Calculated properties

silicon, Sb_Si–F_i, in its lowest form at each charge by HSE -> formation energy relative to the unstrained crystal at -1.5% hydrostatic volume strain, defect charge 0 176 meV, formation energy relative to the unstrained crystal at +1.5% hydrostatic volume strain, defect charge 0 -170 meV, strain-induced change in formation energy of the defect in charge state 0, most favourable orientation, (001) biaxial strain of -2% 297 meV, strain-induced change in formation energy of the defect in charge state 0, most favourable orientation, (001) biaxial strain of +2% -283 meV, ΔE_form (-1% strain, uniaxial stress ∥ [110], q = 0, most stable orientation) 66 meV, ΔE_form (+1% strain, uniaxial stress ∥ [110], q = 0, most stable orientation) -70 meV
monoclinic hafnium oxide, S_O center, in its lowest form at each charge by HSE (remark: not checked against measurements) -> ΔE_form at ε_vol = -1.5% (hydrostatic), q = +2, E_F at VBM 122 meV, ΔE_form at ε_vol = +1.5% (hydrostatic), q = +2, E_F at VBM -152 meV, change in defect formation energy at -2% biaxial strain in the (001) plane for charge state +2, with the Fermi level at the VBM 334 meV, change in defect formation energy at +2% biaxial strain in the (001) plane for charge state +2, with the Fermi level at the VBM -408 meV, formation energy change ΔE_form at the VBM for defect charge +2 (uniaxial stress ∥ [100], -1% strain) 3 meV, formation energy change ΔE_form at the VBM for defect charge +2 (uniaxial stress ∥ [100], +1% strain) -8 meV
θ-alumina (C2/m, no. 12), N_O center, in its lowest form at each charge by HSE (remark: not checked against measurements) -> ΔE_form at ε_vol = -1.5% (hydrostatic), q = -1, E_F at VBM 69 meV, ΔE_form at ε_vol = +1.5% (hydrostatic), q = -1, E_F at VBM -68 meV, change in defect formation energy at -2% biaxial strain in the (001) plane for charge state -1, with the Fermi level at the VBM 169 meV, change in defect formation energy at +2% biaxial strain in the (001) plane for charge state -1, with the Fermi level at the VBM -153 meV, formation energy change ΔE_form at the VBM for defect charge -1 (uniaxial stress ∥ [100], -1% strain) 30 meV, formation energy change ΔE_form at the VBM for defect charge -1 (uniaxial stress ∥ [100], +1% strain) -29 meV
beta-Ga2O3 (C2/m), Sn on Ga's site next to a vacancy of Ga, in its lowest form at each charge by HSE (remark: not checked against measurements) -> ΔE_form at ε_vol = -1.5% (hydrostatic), q = -2, E_F at VBM 127 meV, ΔE_form at ε_vol = +1.5% (hydrostatic), q = -2, E_F at VBM -140 meV, change in defect formation energy at -2% biaxial strain in the (001) plane for charge state -2, with the Fermi level at the VBM -22 meV, change in defect formation energy at +2% biaxial strain in the (001) plane for charge state -2, with the Fermi level at the VBM -319 meV, formation energy change ΔE_form at the VBM for defect charge -2 (uniaxial stress ∥ [100], -1% strain) 87 meV, formation energy change ΔE_form at the VBM for defect charge -2 (uniaxial stress ∥ [100], +1% strain) -101 meV
IGZO (P2/m, no. 10), W_In–v_Zn, with its cations ordered, in its lowest form at each charge by HSE (remark: the supercell may bias an open shell's anisotropy; not checked against measurements) -> formation energy relative to the unstrained crystal at -1.5% hydrostatic volume strain, defect charge 0 -70 meV, formation energy relative to the unstrained crystal at +1.5% hydrostatic volume strain, defect charge 0 30 meV, change in defect formation energy at -2% biaxial strain in the (001) plane for charge state 0 -30 meV, change in defect formation energy at +2% biaxial strain in the (001) plane for charge state 0 -38 meV, strain-induced shift in formation energy for charge state q = 0, uniaxial stress along [100], ε = -1% 39 meV, strain-induced shift in formation energy for charge state q = 0, uniaxial stress along [100], ε = +1% -54 meV
4H-silicon carbide (P63mc, no. 186), Cl_C–H_i, in its lowest form at each charge by HSE (remark: not checked against measurements) -> ΔE_form at ε_vol = -1.5% (hydrostatic), q = +2, E_F at VBM 288 meV, ΔE_form at ε_vol = +1.5% (hydrostatic), q = +2, E_F at VBM -282 meV, change in defect formation energy at -2% biaxial strain in the (001) plane for charge state +2, with the Fermi level at the VBM 857 meV, change in defect formation energy at +2% biaxial strain in the (001) plane for charge state +2, with the Fermi level at the VBM -523 meV, formation energy at -1% strain under [100] uniaxial stress relative to the unstrained crystal, charge state +2, energetically most favourable orientation, Fermi level at the valence band maximum 265 meV, formation energy at +1% strain under [100] uniaxial stress relative to the unstrained crystal, charge state +2, energetically most favourable orientation, Fermi level at the valence band maximum -73 meV
bixbyite indium oxide, Fe_In center, in its lowest form at each charge by HSE (remark: the supercell may bias an open shell's anisotropy; not checked against measurements) -> formation energy relative to the unstrained crystal at -1.5% hydrostatic volume strain, defect charge 0 -112 meV, formation energy relative to the unstrained crystal at +1.5% hydrostatic volume strain, defect charge 0 107 meV, strain-induced change in formation energy of the defect in charge state 0, most favourable orientation, (001) biaxial strain of -2% -157 meV, strain-induced change in formation energy of the defect in charge state 0, most favourable orientation, (001) biaxial strain of +2% 142 meV, ΔE_form (-1% strain, uniaxial stress ∥ [110], q = 0, most stable orientation) -33 meV, ΔE_form (+1% strain, uniaxial stress ∥ [110], q = 0, most stable orientation) 16 meV
germanium, Zn_Ge center, in its lowest form at each charge by HSE -> ΔE_form at ε_vol = -1.5% (hydrostatic), q = -2, E_F at VBM 19 meV, ΔE_form at ε_vol = +1.5% (hydrostatic), q = -2, E_F at VBM -22 meV, change in defect formation energy at -2% biaxial strain in the (001) plane for charge state -2, with the Fermi level at the VBM -178 meV, change in defect formation energy at +2% biaxial strain in the (001) plane for charge state -2, with the Fermi level at the VBM -402 meV, formation energy change ΔE_form at the VBM for defect charge -2 (uniaxial stress ∥ [110], -1% strain) -129 meV, formation energy change ΔE_form at the VBM for defect charge -2 (uniaxial stress ∥ [110], +1% strain) -97 meV
gallium nitride, B_Ga–B_Ga, in its lowest form at each charge by HSE (remark: not checked against measurements) -> ΔE_form at ε_vol = -1.5% (hydrostatic), q = +1, E_F at VBM -365 meV, ΔE_form at ε_vol = +1.5% (hydrostatic), q = +1, E_F at VBM 346 meV, change in defect formation energy at -2% biaxial strain in the (001) plane for charge state +1, with the Fermi level at the VBM -606 meV, change in defect formation energy at +2% biaxial strain in the (001) plane for charge state +1, with the Fermi level at the VBM 624 meV, formation energy at -1% strain under [100] uniaxial stress relative to the unstrained crystal, charge state +1, energetically most favourable orientation, Fermi level at the valence band maximum -130 meV, formation energy at +1% strain under [100] uniaxial stress relative to the unstrained crystal, charge state +1, energetically most favourable orientation, Fermi level at the valence band maximum 60 meV
beta-silicon nitride, As_Si center, in its lowest form at each charge by HSE (remark: not checked against measurements) -> ΔE_form at ε_vol = -1.5% (hydrostatic), q = +1, E_F at VBM 59 meV, ΔE_form at ε_vol = +1.5% (hydrostatic), q = +1, E_F at VBM -58 meV, change in defect formation energy at -2% biaxial strain in the (001) plane for charge state +1, with the Fermi level at the VBM 152 meV, change in defect formation energy at +2% biaxial strain in the (001) plane for charge state +1, with the Fermi level at the VBM -142 meV, formation energy at -1% strain under [100] uniaxial stress relative to the unstrained crystal, charge state +1, energetically most favourable orientation, Fermi level at the valence band maximum 17 meV, formation energy at +1% strain under [100] uniaxial stress relative to the unstrained crystal, charge state +1, energetically most favourable orientation, Fermi level at the valence band maximum -23 meV
rock-salt TiN (Fm-3m), Ga on Ti's site by GGA-PBEsol (remark: not checked against measurements) -> ΔE_f at a hydrostatic volume change ΔV/V_0 = -1.5% 23 meV, ΔE_f at a hydrostatic volume change ΔV/V_0 = +1.5% -24 meV, strain-induced change in formation energy, (001) biaxial strain of -2% 24 meV, strain-induced change in formation energy, (001) biaxial strain of +2% -75 meV, formation energy change ΔE_form (uniaxial stress ∥ [100], -1% strain) 7 meV, formation energy change ΔE_form (uniaxial stress ∥ [100], +1% strain) -14 meV
A-lanthanum oxide, Sc_La center, in its lowest form at each charge by HSE (remark: the supercell may bias an open shell's anisotropy; not checked against measurements) -> ΔE_form at ε_vol = -1.5% (hydrostatic), q = +1, E_F at VBM -30 meV, ΔE_form at ε_vol = +1.5% (hydrostatic), q = +1, E_F at VBM 12 meV, change in defect formation energy at -2% biaxial strain in the (001) plane for charge state +1, with the Fermi level at the VBM -148 meV, change in defect formation energy at +2% biaxial strain in the (001) plane for charge state +1, with the Fermi level at the VBM 191 meV, formation energy at -1% strain under [100] uniaxial stress relative to the unstrained crystal, charge state +1, energetically most favourable orientation, Fermi level at the valence band maximum 14 meV, formation energy at +1% strain under [100] uniaxial stress relative to the unstrained crystal, charge state +1, energetically most favourable orientation, Fermi level at the valence band maximum 17 meV
diamond (carbon), N_C–C_i, in its lowest form at each charge by HSE -> formation energy relative to the unstrained crystal at -1.5% hydrostatic volume strain, defect charge 0 432 meV, formation energy relative to the unstrained crystal at +1.5% hydrostatic volume strain, defect charge 0 -421 meV, strain-induced change in formation energy of the defect in charge state 0, most favourable orientation, (001) biaxial strain of -2% 233 meV, strain-induced change in formation energy of the defect in charge state 0, most favourable orientation, (001) biaxial strain of +2% -1359 meV, ΔE_form (-1% strain, uniaxial stress ∥ [110], q = 0, most stable orientation) 45 meV, ΔE_form (+1% strain, uniaxial stress ∥ [110], q = 0, most stable orientation) -343 meV
khatyrkite (copper dialuminide), Ge_Cu center by GGA-PBEsol (remark: not checked against measurements) -> ΔE_f at a hydrostatic volume change ΔV/V_0 = -1.5% 84 meV, ΔE_f at a hydrostatic volume change ΔV/V_0 = +1.5% -82 meV, strain-induced change in formation energy, (001) biaxial strain of -2% 120 meV, strain-induced change in formation energy, (001) biaxial strain of +2% -49 meV, formation energy change ΔE_form (uniaxial stress ∥ [100], -1% strain) 15 meV, formation energy change ΔE_form (uniaxial stress ∥ [100], +1% strain) -4 meV
molybdenum, Hf_Mo center by GGA-PBEsol (remark: this method missed its lab check) -> ΔE_f at a hydrostatic volume change ΔV/V_0 = -1.5% 102 meV, ΔE_f at a hydrostatic volume change ΔV/V_0 = +1.5% -103 meV, strain-induced change in formation energy, (110) biaxial strain of -2% 152 meV, strain-induced change in formation energy, (110) biaxial strain of +2% -146 meV, formation energy change ΔE_form (uniaxial stress ∥ [100], -1% strain) 34 meV, formation energy change ΔE_form (uniaxial stress ∥ [100], +1% strain) -33 meV
NiSi2 (Fm-3m), B on Si's site by GGA-PBEsol (remark: not checked against measurements) -> ΔE_f at a hydrostatic volume change ΔV/V_0 = -1.5% -128 meV, ΔE_f at a hydrostatic volume change ΔV/V_0 = +1.5% 122 meV, strain-induced change in formation energy, (001) biaxial strain of -2% -124 meV, strain-induced change in formation energy, (001) biaxial strain of +2% 81 meV, formation energy change ΔE_form (uniaxial stress ∥ [100], -1% strain) -14 meV, formation energy change ΔE_form (uniaxial stress ∥ [100], +1% strain) 13 meV
wurtzite ZnO (P63mc), vacancy of Zn, in its lowest form at each charge by HSE (remark: not checked against measurements) -> ΔE_form at ε_vol = -1.5% (hydrostatic), q = -1, E_F at VBM 29 meV, ΔE_form at ε_vol = +1.5% (hydrostatic), q = -1, E_F at VBM -48 meV, change in defect formation energy at -2% biaxial strain in the (001) plane for charge state -1, with the Fermi level at the VBM -12 meV, change in defect formation energy at +2% biaxial strain in the (001) plane for charge state -1, with the Fermi level at the VBM -94 meV, formation energy at -1% strain under [100] uniaxial stress relative to the unstrained crystal, charge state -1, energetically most favourable orientation, Fermi level at the valence band maximum -17 meV, formation energy at +1% strain under [100] uniaxial stress relative to the unstrained crystal, charge state -1, energetically most favourable orientation, Fermi level at the valence band maximum -30 meV
beta-nickel monoaluminide, Cr_Al center by GGA-PBEsol (remark: not checked against measurements) -> ΔE_f at a hydrostatic volume change ΔV/V_0 = -1.5% 2 meV, ΔE_f at a hydrostatic volume change ΔV/V_0 = +1.5% -2 meV, strain-induced change in formation energy, (001) biaxial strain of -2% -10 meV, strain-induced change in formation energy, (001) biaxial strain of +2% -8 meV, formation energy change ΔE_form (uniaxial stress ∥ [100], -1% strain) 0 meV, formation energy change ΔE_form (uniaxial stress ∥ [100], +1% strain) -1 meV
rutile SnO2 (P42/mnm), Mn on Sn's site, in its lowest form at each charge by HSE (remark: the supercell may bias an open shell's anisotropy; not checked against measurements) -> formation energy relative to the unstrained crystal at -1.5% hydrostatic volume strain, defect charge 0 -175 meV, formation energy relative to the unstrained crystal at +1.5% hydrostatic volume strain, defect charge 0 164 meV, change in defect formation energy at -2% biaxial strain in the (001) plane for charge state 0 -253 meV, change in defect formation energy at +2% biaxial strain in the (001) plane for charge state 0 203 meV, strain-induced shift in formation energy for charge state q = 0, uniaxial stress along [100], ε = -1% -24 meV, strain-induced shift in formation energy for charge state q = 0, uniaxial stress along [100], ε = +1% 24 meV
ordered Hf0.5Zr0.5O2 (Pc, no. 7), F_O–W_Hf, an ordered alloy, in its lowest form at each charge by HSE (remark: the supercell may bias an open shell's anisotropy; not checked against measurements) -> formation energy relative to the unstrained crystal at -1.5% hydrostatic volume strain, defect charge 0 70 meV, formation energy relative to the unstrained crystal at +1.5% hydrostatic volume strain, defect charge 0 -75 meV, change in defect formation energy at -2% biaxial strain in the (001) plane for charge state 0 33 meV, change in defect formation energy at +2% biaxial strain in the (001) plane for charge state 0 -108 meV, strain-induced shift in formation energy for charge state q = 0, uniaxial stress along [100], ε = -1% 22 meV, strain-induced shift in formation energy for charge state q = 0, uniaxial stress along [100], ε = +1% -30 meV
zircon (ZrSiO4), v_Zr center, in its lowest form at each charge by HSE (remark: a doubtful state; not checked against measurements) -> ΔE_form at ε_vol = -1.5% (hydrostatic), q = -4, E_F at VBM 283 meV, ΔE_form at ε_vol = +1.5% (hydrostatic), q = -4, E_F at VBM -328 meV, change in defect formation energy at -2% biaxial strain in the (001) plane for charge state -4, with the Fermi level at the VBM 238 meV, change in defect formation energy at +2% biaxial strain in the (001) plane for charge state -4, with the Fermi level at the VBM -513 meV, formation energy at -1% strain under [100] uniaxial stress relative to the unstrained crystal, charge state -4, energetically most favourable orientation, Fermi level at the valence band maximum 71 meV, formation energy at +1% strain under [100] uniaxial stress relative to the unstrained crystal, charge state -4, energetically most favourable orientation, Fermi level at the valence band maximum -108 meV